Simulation summary

| formula | symmetry | case | functional | remark | result |
|---|---|---|---|---|---|
| tetragonal Nb4VRu | P4/mmm, No. 123 | - | DFT (PBEsol) | - | average volume per atom 16.1 Å³/atom |
| B2NP | Pmn21 | -2.25% uniaxial strain along [010] | DFT (PBEsol) | without LO-TO splitting | top zone-centre optical mode 1035 cm-1 |